Calculated properties

Formula & System & Theory & Remark & Result \\
\hline
Ga₂O₃ (amorphous) & Ga atom (bonded to 4 O; 3.40 Å from the defect) at an O vacancy holding one H (charge -1; as H on metal; the missing O was bonded to 3 Ga; nearest metals Ga at 2.0 Å, Ga at 2.0 Å, Ga at 2.6 Å, Ga at 2.7 Å and Ga at 3.0 Å) & HSE06 on r²SCAN geometries & such values missed their lab check; a learned potential made the glass; metals trap two of the electrons & ⁷¹Ga quadrupole coupling constant (C_Q) 12.3 MHz \\
NiCl₂ on Ni/Si-terminated NiSi(111) with 6.9 preadsorbed Cl atoms/nm² & simulation cell of 1.16 nm² in the surface plane & r²SCAN+rVV10//rev-vdW-DF2 & the same calculation in rev-vdW-DF2 missed its lab check on clean surfaces; the layer rearranges into a higher form than its reference, and a lower one may exist; it may split as it lands & adsorption energy relative to that on the clean surface (positive = destabilized) 1.73 eV \\
In-Zn-O in the amorphous phase (In:Zn at. ratio 5:1) & O atom (bonded to 3 In; to 4 In without the defect; 2.77 Å from the defect) at an O vacancy (charge +2; the missing O was bonded to 4 In; nearest metals In at 2.4 Å, In at 2.4 Å, In at 2.6 Å, In at 2.7 Å and In at 3.6 Å) & DFT (r2SCAN) & not checked against measurements; a learned potential made the glass; without the cell's charged background, about 0.2 eV higher per unit of positive charge; with the core hole its sign may differ & initial-state O 1s core-level binding energy shift relative to the O average in the defect-free film 0.10 eV; initial-state O 1s core-level shift (CLS) from the same atom's binding energy in the pristine structure 0.33 eV \\
tetragonal PbTiO₃ with Ga replacing Ti at a head-to-tail 90° (101) domain wall & charge state -1, defect at fractional coordinates (0.5, 0.5, 0.5) of the nonpolar parent cell, one defect per 89 Å² of domain wall & PBEsol on r²SCAN+rVV10 geometries & not checked against measurements; a lower bound & barrier to domain-wall motion in the defect-free reference, same wall area 0.047 eV \\